We ran r²SCAN on an O atom (bonded to 1 In, 1 Ga and 1 Zn; 3.42 Å from the defect) at an O vacancy holding two H (charge +2; as one H on metal and a hydroxyl; the missing O was bonded to 1 Ga and 2 Zn; nearest metals Ga at 1.9 Å, Zn at 2.0 Å, Zn at 2.5 Å, Ga at 3.3 Å and Zn at 3.4 Å) in amorphous In-Ga-Zn-O (In:Ga:Zn = 1:1:2) (remark: not checked against measurements; a learned potential made the glass; without the cell's charged background, about 0.2 eV higher per unit of positive charge; with the core hole its sign may differ) and found that its initial-state chemical shift of the O 1s binding energy from its mean in the defect-free film is 0.34 eV and its change in the atom's initial-state O 1s binding energy on introducing the defect is 0.33 eV.

When an O atom (bonded to 2 Ga and 1 Zn; 3.24 Å from the defect) at an O vacancy (charge 0; the missing O was bonded to 2 Ga and 2 Zn; nearest metals Zn at 1.6 Å, Zn at 1.6 Å, Ga at 1.9 Å, Ga at 2.5 Å and Ga at 3.5 Å) in amorphous Ga-Zn mixed oxide with a molar Ga-to-Zn ratio of 2:1 is calculated with r²SCAN (remark: not checked against measurements; a learned potential made the glass; with the core hole its sign may differ), the initial-state chemical shift of the O 1s binding energy from its mean in the defect-free film is -0.37 eV and the change in the atom's initial-state O 1s binding energy on introducing the defect is 0.13 eV.